DFT results

PtSn3S8 (space group R-3m) | DFT-HSE06 | theoretical E_gap: 1.9 eV
LiTl2NpSe4 (space group #10) | r²SCAN+rVV10 | theoretical E_gap: 0.6 eV
Cu6TaVTe8 (space group #115) | DFT-HSE06 | theoretical E_gap: 1.4 eV
TiSn2O6 (space group P42/mnm) | GW (G0W0@r²SCAN) | theoretical E_gap: 3.9 eV
Tl2Cu3(SeO3)4 (space group #2) | r²SCAN+U | theoretical E_gap: 1.8 eV
(NH4)2SrFe(CN)6 (space group #14) | DFT-HSE06 | theoretical E_gap: 5.9 eV
SmInSnBr6 (space group P312) | DFT-HSE06 (remark: 4f levels left out) | theoretical E_gap: 3.4 eV
Nb3SIBr3Cl3 (space group P3m1) | DFT-HSE06 | theoretical E_gap: 1.7 eV
VCrP (space group #189) | DFT-r2SCAN | theoretical E_gap: 0.0 eV
Ba2VO4 (space group #14) | DFT-HSE06 | theoretical E_gap: 2.7 eV
Li3NiCo2O6 (space group C2/m) | r²SCAN+U | theoretical E_gap: 0.2 eV
BaCu (space group R-3m) | r²SCAN+rVV10 | theoretical E_gap: 0.0 eV
CsRh2F7 (space group #15) | DFT-HSE06 | theoretical E_gap: 3.2 eV
RbNaSeO3 (space group #164) | DFT-HSE06 | theoretical E_gap: 5.6 eV
ZnGe(SO4)3 (space group R3c) | DFT-r2SCAN | theoretical E_gap: 3.7 eV
FrZnCmS3 (space group Cmcm) | DFT-HSE06 | theoretical E_gap: 3.6 eV
KMnCrSe3 (space group #11) | DFT-r2SCAN | theoretical E_gap: 1.2 eV
C11H12N2S (space group #2) | DFT-HSE06 | theoretical E_gap: 4.3 eV
Ta3I7 (space group Cmce) | DFT-HSE06 | theoretical E_gap: 1.3 eV
Lu2Ru3Si5 (space group P4/mnc) | DFT-r2SCAN | theoretical E_gap: 0.0 eV
GdPtBi (space group #216) | DFT-HSE06 | theoretical E_gap: 0.0 eV
Ba2B10O17 (space group #2) | DFT-HSE06 | theoretical E_gap: 7.6 eV
SrMo3(BO3)4 (space group #1) | r²SCAN+U | theoretical E_gap: 1.0 eV
SrCdBiF (space group #129) | DFT-HSE06 | theoretical E_gap: 1.0 eV
CsNaHfBr6 (space group #163) | r²SCAN+rVV10 | theoretical E_gap: 3.9 eV
lithium yttrium bromide (Li3YBr6) (space group #5) | DFT-HSE06 | theoretical E_gap: 5.3 eV
Li6Pt2O7 (space group #2) | DFT-HSE06 | theoretical E_gap: 3.0 eV
GdO(NO3) (space group Aem2) | DFT-HSE06 | theoretical E_gap: 4.7 eV
Fe2V(PO4)3 (space group C2/c) | DFT-HSE06 | theoretical E_gap: 3.4 eV
Ca2MnRh4Sb3 (space group P-4m2) | DFT-r2SCAN | theoretical E_gap: 0.0 eV
cubic lead antimonate | DFT-HSE06 | theoretical E_gap: 0.0 eV
C21H19N3O4 (space group #1) | r²SCAN+rVV10 | theoretical E_gap: 3.2 eV